Compound & Space group & System & Method & Remark & Result \\
\hline
NbSi$_5$C$_3$Ge$_3$ & P3m1, trigonal & (0001) in-plane biaxial strain of +3.6%, no out-of-plane cell relaxation & rSCAN & - & density of states within about 0.4 eV of the Fermi level 0.256 states/eV per atom \\
TaW3S4Se4 & P3m1 & -1% uniaxial strain along [1-100] & GFN1-xTB (tight binding) & - & density of states within about 0.4 eV of the Fermi level 0.262 states/eV per atom; energy relative to the unstrained cell 0.965 meV/atom; uniaxial stress, positive in tension -1.755 GPa \\
NbMo$_3$N$_4$ & C2/m, monoclinic & (010) plane strained biaxially by +0.5% & GGA-PBE & - & density of states within about 0.4 eV of the Fermi level 0.452 states/eV per atom; energy relative to the unstrained cell 1.083 meV/atom; mean in-plane stress, positive in tension 3.413 GPa \\
Hf$_5$CoSn$_3$ & P6$_3$/mcm, hexagonal & - & GGA-PBE & - & density of states within about 0.4 eV of the Fermi level 0.802 states/eV per atom \\
Zr2Fe3Ge & P63/mmc & spins ferromagnetic & r²SCAN & - & density of states within about 0.4 eV of the Fermi level 0.486 states/eV per atom; spin polarisation near the Fermi level 0.19 %; largest spin moment on one atom 2.223 μB \\
NbNi$_9$Zn$_2$ & P4/mmm, tetragonal & - & WC & doubtful & density of states within about 0.4 eV of the Fermi level 0.831 states/eV per atom; spin polarisation near the Fermi level -31.60 % \\
CdSn$_3$Te$_4$ & Pm$\bar{3}$m, cubic & - & r²SCAN & doubtful & density of states within about 0.4 eV of the Fermi level 0.115 states/eV per atom \\
NbTi3O8 & C2/m & -1.2% biaxial strain in the (100) plane & BLYP & doubtful: the average over energy may be far from the value at the Fermi level itself, and can even change the other way & density of states within about 0.4 eV of the Fermi level 0.350 states/eV per atom \\